Calculated properties

Q: What does r2SCAN+U give for VReO6 [P1, #1] (spin-restricted)?
A: The mean atomic volume is 12.4 A^3/atom.